DFT results

[GGA-PBEsol] LiTiPtGa [F-43m]: electron effective mass = 0.75 mₑ
[DFT-LDA] orthorhombic Zn5S2Se2Te [No. 44]: electron effective mass = 0.11 mₑ
[PBEsol+SOC] GdOH [P4/nmm]: electron effective mass = 0.37 mₑ
[r2SCAN meta-GGA] NaInI4 [I-4]: electron effective mass = 0.88 mₑ